DFT (r2SCAN) gives orthorhombic Ta2Co3Ir3 (Pmmm, #47) a states at the Fermi level per eV per atom of its element (Ta 5d) of 0.18, a states at the Fermi level per eV per atom of its element (Co 3d) of 0.78 and a states at the Fermi level per eV per atom of its element (Ir 5d) of 0.48. DFT (r2SCAN) gives hexagonal Co2AsTe (P-6m2, #187) a states at the Fermi level per eV per atom of its element (Co 3d) of 0.69, a states at the Fermi level per eV per atom of its element (As 4s) of 0.023, a states at the Fermi level per eV per atom of its element (As 4p) of 0.34, a states at the Fermi level per eV per atom of its element (Te 5s) of 0.015 and a states at the Fermi level per eV per atom of its element (Te 5p) of 0.26. DFT (r2SCAN) predicts that monoclinic Sr2Pd6AlSi (C2/m, #12) has a states at the Fermi level per eV per atom of its element (Sr 4d) of 0.19, a states at the Fermi level per eV per atom of its element (Pd 4d) of 0.16, a states at the Fermi level per eV per atom of its element (Al 3p) of 0.41 and a states at the Fermi level per eV per atom of its element (Si 3p) of 0.54. DFT (r2SCAN) predicts that V6NiSi (Pm-3) has a states at the Fermi level per eV per atom of its element (V 3d) of 1.21, a states at the Fermi level per eV per atom of its element (Ni 3d) of 0.55 and a states at the Fermi level per eV per atom of its element (Si 3p) of 0.21. r2SCAN+rVV10 predicts that rhombohedral NiPd3Sb12 (R-3, #148) has a states at the Fermi level per eV per atom of its element (Ni 3d) of 0.81, a states at the Fermi level per eV per atom of its element (Pd 4d) of 0.40, a states at the Fermi level per eV per atom of its element (Sb 5s) of 0.11 and a states at the Fermi level per eV per atom of its element (Sb 5p) of 0.43. DFT (r2SCAN) predicts that orthorhombic Zr6MoRh5 (Cmmm, #65) has a states at the Fermi level per eV per atom of its element (Zr 4d) of 0.62, a states at the Fermi level per eV per atom of its element (Mo 4d) of 0.36 and a states at the Fermi level per eV per atom of its element (Rh 4d) of 0.55. DFT (r2SCAN) gives cubic YMgPdCu (F-43m, #216) a states at the Fermi level per eV per atom of its element (Y 4d) of 1.20, a states at the Fermi level per eV per atom of its element (Pd 4d) of 0.16 and a states at the Fermi level per eV per atom of its element (Cu 3d) of 0.082. DFT (r2SCAN) gives monoclinic MgCu3P2 (C2/m, #12) a states at the Fermi level per eV per atom of its element (Cu 3d) of 0.083 and a states at the Fermi level per eV per atom of its element (P 3p) of 0.23.